BSiAlOx glass (B:Si:Al = 58:27:15) was studied in r2SCAN+rVV10 (remark: a learned potential made the glass), where its harmonic heat capacity (100 K) equals 0.315 J/(g K), its harmonic heat capacity (150 K) equals 0.469 J/(g K), its harmonic heat capacity (200 K) equals 0.604 J/(g K), its harmonic heat capacity (250 K) equals 0.723 J/(g K), its harmonic heat capacity (300 K) equals 0.825 J/(g K) and its harmonic heat capacity (400 K) equals 0.988 J/(g K).
Within r2SCAN+rVV10, HfAlZrOx glass (Hf:Al:Zr = 53:25:22) (remark: a learned potential made the glass) is found to have a harmonic heat capacity (100 K) of 0.133 J/(g K), a harmonic heat capacity (150 K) of 0.207 J/(g K), a harmonic heat capacity (200 K) of 0.267 J/(g K), a harmonic heat capacity (250 K) of 0.313 J/(g K), a harmonic heat capacity (300 K) of 0.347 J/(g K) and a harmonic heat capacity (400 K) of 0.392 J/(g K).
Within r2SCAN+rVV10, tantalum germanium oxide glass (Ge/(Ta+Ge) = 0.2) (remark: a learned potential made the glass) is found to have a harmonic heat capacity (500 K) of 0.375 J/(g K) and a harmonic heat capacity (600 K) of 0.389 J/(g K).
Within r2SCAN+rVV10, TaTeOx glass (Ta:Te = 42:58) (remark: a learned potential made the glass) is found to have a harmonic heat capacity (500 K) of 0.385 J/(g K) and a harmonic heat capacity (600 K) of 0.398 J/(g K).
Si-Al-Y-O-N glass (cation ratio Si:Al:Y = 81:12:7, N/(N+O) = 0.66) was studied in r2SCAN+rVV10 (remark: a learned potential made the glass), where its harmonic heat capacity (100 K) equals 0.185 J/(g K), its harmonic heat capacity (150 K) equals 0.328 J/(g K), its harmonic heat capacity (200 K) equals 0.457 J/(g K), its harmonic heat capacity (250 K) equals 0.568 J/(g K), its harmonic heat capacity (300 K) equals 0.662 J/(g K) and its harmonic heat capacity (400 K) equals 0.801 J/(g K).
amorphous Ni82P13Al5 was studied in r²SCAN (remark: a learned potential made the glass), where its harmonic heat capacity (100 K) equals 0.242 J/(g K), its harmonic heat capacity (150 K) equals 0.330 J/(g K), its harmonic heat capacity (200 K) equals 0.378 J/(g K), its harmonic heat capacity (250 K) equals 0.406 J/(g K), its harmonic heat capacity (300 K) equals 0.422 J/(g K) and its harmonic heat capacity (400 K) equals 0.440 J/(g K).
Within r2SCAN+rVV10, amorphous C32Si29N26H13 at 2.337 g/cm³ (remark: a learned potential made the glass) is found to have a harmonic heat capacity (100 K) of 0.192 J/(g K), a harmonic heat capacity (150 K) of 0.362 J/(g K), a harmonic heat capacity (200 K) of 0.525 J/(g K), a harmonic heat capacity (250 K) of 0.669 J/(g K), a harmonic heat capacity (300 K) of 0.794 J/(g K) and a harmonic heat capacity (400 K) of 0.986 J/(g K).
amorphous Ti77Hf23 oxide was studied in r2SCAN+rVV10 (remark: a learned potential made the glass), where its harmonic heat capacity (500 K) equals 0.598 J/(g K) and its harmonic heat capacity (600 K) equals 0.621 J/(g K).